First-principles data

At the DFT (PBEsol) level, Ca<sub>3</sub>Pd<sub>2</sub>H<sub>7</sub> (I4/mmm, no. 139) shows a volume per atom of 11 Å3/atom.
At the r2SCAN+rVV10 level, Ba2CaCu2AuO7 (Pmmm) shows a volume per atom of 14 Å3/atom.